Computed values

compound; space group; case; functional; remark; result
Sc3Al2N5; C2/m, no. 12; (100)-oriented surface, 13.9 Å slab; vdW-DF-C09; doubtful: it includes the strain energy of another functional's geometry; γ_surf 2.4 J m-2
PbZnO2; P4/nmm, no. 129; aluminum-for-zinc substitution (Al(Zn)), doped with 25% aluminum, biaxially strained by +2% in the ordered crystal's own (001) plane; PW91; -; "calculated largest energy gap near the Fermi level 0.453 eV; calculated HOMO-LUMO gap 0.000 eV"